Computed values

Crystal; Case; Method; Remark; Transition level above valence band (+4/+3) [eV]; Transition level below conduction band (+4/+3) [eV]
fluorite CaF2; Cr in an interstitial position; DD-RSH-CAM; "a lower state may be missing; less sure for a partly filled d or f shell; the carriers may be the host's own; a charge may not be stable; the host's gap may be too wide; this method missed its lab check"; 1.28; 12.06